With LC-ωPBE-D3(BJ)/SMD//B3LYP-D4 with no outer waters, we obtain for the aqueous conversion of [InCl2(OH)(H2O)3] (octahedral, singlet) to [InCl2(OH)(H2O)2] (trigonal bipyramidal, singlet) (balanced by liquid water) (remark: not checked against measurements) a standard-state Gibbs free energy change (25 °C) of -6.1 kJ/mol.